DFT results

1. SiH3SiH2SiH2 adsorbed on Si-terminated tetragonal MoSi2(112) precovered with 4.0 N(CH3)2 per nm², 1.24 nm² cell: rev-vdW-DF2 shortest bond from adsorbate Si to surface Si 2.38 Å, d(Si–H) in the adsorbate 1.50 Å, longest intra-adsorbate Si-Si bond length 2.36 Å
2. SiH3SiHSiH3 adsorbed on (112)-oriented, Si-terminated tetragonal WSi2 after predeposition of 14.5 Si atoms per nm², 1.24 nm² cell: rev-vdW-DF2 (remark: an adsorbed state may be short-lived; the search may have missed a lower arrangement of the layer) shortest bond from adsorbate Si to surface Si 2.35 Å, max. Si-H bond length (adsorbate) 1.50 Å, longest intra-adsorbate Si-Si bond length 2.36 Å